Within r2SCAN, orthorhombic B6 Lu1 Mn1 Zr1 (space group Pmma) is found to have a volume of 9.6 Å³/atom.
Within r2SCAN, monoclinic Mn1 Nd2 O6 Ti1 (space group P21/c) (remark: 4f moments left out) is found to have a magnetic moment of 0.00 μB/atom.